| Formula | Symmetry | Functional | Remark | Lowest optical phonon at the zone centre (negative if imaginary) [cm⁻¹] |
|---|---|---|---|---|
| intermetallic Ta4IrRhAl6 | P-3m1 | PET-OMAD-S (machine-learned potential) | - | 78.77 |
| HgSe2Te2Zn3 | Amm2 | PET-OMat-S (machine-learned potential) | - | 23.44 |
| Cs2RhF5 (cesium rhodium fluoride) | P4/mmm | SevenNet-0 (machine-learned potential) | - | 48.78 |
| Hf2Ti4PtSb | Pm | PET-OMat-S (machine-learned potential) | - | 82.66 |
| C2H4P4 | Cc | HSE06+D3 | - | -55.79 |
| Na2NiCl5 (sodium nickel chloride) | I4mm | HISS | doubtful: it relaxed to a cell whose proportions differ from the given one's by over 8% | -66.86 |
| AgBiTe2 (silver bismuth telluride) | I-42d | PBEsol | - | 19.13 |
| Al2As3Ga4P3 | P3m1 | PET-OMAD-S (machine-learned potential) | - | 40.48 |
| YFeC2 | P4/nmm | rVV10 | - | 109.5 |
| TiCoGe (titanium cobalt germanide) | P6_3/mmc | MACE-MPA-0 (machine-learned potential) | - | -85.31 |
| Ba6Zn2GaIn3 | Immm | PET-OMat-S (machine-learned potential) | - | 20.31 |
| VMo2Se6 (vanadium molybdenum selenide) | P-31m | rVV10 | - | -103.8 |
| Sr2PdH4 | I4/mmm | PBEsol | - | 92.38 |
| In4GaB2P7 | Imm2 | MACE-MPA-0 (machine-learned potential) | - | 46.28 |
| Al4As5BiIn2 | P3m1 | PET-MAD-S 1.6 (machine-learned potential) | - | 30.48 |
| ordered SrSe0.25Te0.75 | Cmmm | PET-MAD-S 1.6 (machine-learned potential) | - | 51.25 |
| C4Ca3MgN8 | R-3m | HSE06 | - | 111.9 |
| Cd3HgSeTe3 | P3m1 | Stillinger-Weber (force field) | - | 32.91 |
| As5Ga6P | R3 | PET-MAD-S 1.6 (machine-learned potential) | - | 66.18 |
| intermetallic FeNi7 | P-6m2 | EAM (force field) | - | 126.0 |
| C4Ga4Si | P6_3mc | SevenNet-l3i5 (machine-learned potential) | - | 49.34 |
| Bi4S2SeTe3 | Imm2 | MACE-MPA-0 (machine-learned potential) | - | -79.79 |
| C20H20S2 | P-1 | HSE06+D3(BJ) | - | 41.18 |
| Al4As6In3Sb | Imm2 | PET-MAD-S 1.6 (machine-learned potential) | - | 37.26 |